DFT results

At the PBEsol level, La3Sb2Te (P-3m1, No. 164) (in the unit cell of Y3Sb2Te) shows a resistivity ρ at 300 K of 19.2 μΩ-cm.
At the r2SCAN level, AuRh3 (P-6m2, No. 187) (in the unit cell of IrRh3) shows a resistivity ρ at 300 K of 18.5 μΩ-cm.